Formula	Space group	System	Method	Remark	Resistivity from phonons at 300 K (in the basal plane) [μΩ cm]	Resistivity from phonons at 300 K (along c) [μΩ cm]	Electron-phonon coupling constant λ	Electrons' mean free path at 300 K [nm]
Sc₂TiRh₃	P4/mmm, tetragonal	-	r2SCAN	-	34.99	21.82	0.577	5.210
Ca2RuNiGe2	P-4m2	-	r2SCAN	-	33.62	37.22	0.320	5.642
BaMg₂Au	R3m, rhombohedral	-	r2SCAN	-	24.99	59.67	0.484	5.915
Ti₃Nb₃Al₂C₄	P-3m1, trigonal	-	r2SCAN	-	27.87	223.5	0.314	7.902
Nb₄InB₂P	P-6m2, hexagonal	-	r2SCAN	doubtful	38.16	37.76	0.153	15.42
ScHfN	P3m1, trigonal	-	r2SCAN	-	44.99	69.28	0.676	3.424
TaMo₂C₃	P-6m2, hexagonal	-	PBEsol	-	19.17	50.93	0.450	8.252
VW	P4/nmm, tetragonal	-	PBEsol	-	7.137	7.010	0.366	9.688
WPt2Ni	I-4m2	-	r2SCAN	-	13.71	35.59	0.334	6.578
CaMg₂Pt₂	I4/mmm, tetragonal	lattice fixed to that of CaMg₂Au₂	r2SCAN	-	15.10	4.867	0.236	17.58
Mg₂RhAu₄	I4/mmm, tetragonal	-	r2SCAN	-	10.97	19.97	0.232	13.19
LuRuIn5	P4/mmm	-	r2SCAN	-	20.14	23.32	0.336	8.592